Calculated properties

Compound	System	Functional	Remark	Layer-resolved ECoN, cation layer 7 from the positive (P+) polar surface	Layer-resolved ECoN, cation layer 8 from the positive (P+) polar surface
polar o-phase (Pca21) HfO₂ (011) film with 8 layers of metal ions and vacuum on both sides	polar along c, each face carrying 1 × 2 Cl in place of 1 O per 37 Å²	r2SCAN+rVV10	not checked against measurements; it may have no barrier to the lower form; only metastable	6.7	5.8